DFT results

crystal; symmetry; functional; result; expt.
triclinic Ti4Sn14IrTaO40; P-1; r2SCANh; "computed electronic band gap Eg with SOC included 1.69 eV; crystal density 6.86 g/cc; decomposition energy ΔEd (compound minus competing phases) 30 meV atom⁻¹"; -
orthorhombic bismuth tungstate; Pca2_1; HSEsol; "computed minimum vertical gap between the valence and conduction bands 3.24 eV; crystal density 9.55 g/cc; decomposition energy ΔEd (compound minus competing phases) -42 meV atom⁻¹"; density = 9.5 g/cm³